corundum-type Mg4Ta2O9, wavelength: 653 | HSE06 with independent particles, at long wavelengths | HSE06 independent-particle refractive index in the long-wavelength limit 1.87 | zero-frequency IPA birefringence from the HSE06 band structure 0.051